| crystal | case | theory | remark | decadic logarithm of the forward rate coefficient in s⁻¹ at 200 °C | decadic logarithm of the forward rate coefficient in s⁻¹ at 300 °C | decadic logarithm of the forward rate coefficient in s⁻¹ at 400 °C |
|---|---|---|---|---|---|---|
| reaction Ru(dmpd)2* → Ru(CH3C(CH)CHC(CH2)CH3)(dmpd)* + H* on Ru(0001) precovered with 10.1 H per nm² | 1.59 nm² cell, dmpd: 2,4-dimethylpentadienyl | harmonic transition-state theory on rev-vdW-DF2 | this method missed its lab check on clean surfaces' barriers; the barrier may be too high, as the path starts above the reactants' lowest state; the search may have missed a lower arrangement of the layer; only an estimate, as no saddle converged; may be too fast, as any rise to the separated fragments isn't counted | 9.4 | 9.9 | 10.3 |